First-principles data

At the HISS level, InGa3AsSb3 in P3m1, no. 156 (in the unit cell of InGa3PSb3) shows a calculated band gap of 0.00 eV.
According to LDA, Pt3Ni2Au in P4/mmm, no. 123 (under an applied pressure of 2.5 GPa) has a magnetic moment of 0.24 μB per atom.